When LaCu2Ga3 (P6/mmm) is calculated with DFT (r2SCAN), the mass density is 7.61 g/cm3, the energy relative to competing phases is 46 meV/atom, the energy of cohesion is 3.84 eV per atom and the density of states at the Fermi energy is 0.29 per eV per atom.